At the PBEsol on HSE06 geometries level, a pair made of Nb replacing Sn and Zn replacing Sn in rutile SnO2 in P42/mnm (charge 0, spin 1/2, about Cs symmetry) shows a sum of Nb atomic spin populations of 0.00 electrons, a sum of O atomic spin populations of 1.03 electrons, a sum of Sn atomic spin populations of -0.03 electrons and a sum of Zn atomic spin populations of 0.00 electrons.
At the DD-PBE0 on HSE06 geometries level, Nb on Zr's site next to Si on Zr's site in monoclinic ZrO2 in P21/c (charge -1, spin 1, about C1 symmetry) shows a sum of Nb atomic spin populations of 1.48 electrons, a sum of O atomic spin populations of 0.39 electrons, a sum of Si atomic spin populations of 0.01 electrons and a sum of Zr atomic spin populations of 0.12 electrons.